Computed values

Within GGA-PBE, cubic Si3N4 is found to have a lattice constant a of 7.810 angstrom. In the lab, Si3N4 (Fd-3m) shows a = 7.738 Å (γ, spinel).
Within SevenNet-l3i5 (machine-learned potential), a neutral Ga vacancy (site 2 of 2) in β-Ga2Se3 in Cc (30-atom cell, Se-rich) is found to have an E_f of 1.06 eV.